First-principles data

Calculations on tetragonal CeIr2B (space group I41/amd, no. 141) with r²SCAN yield a bulk modulus K of 192 GPa.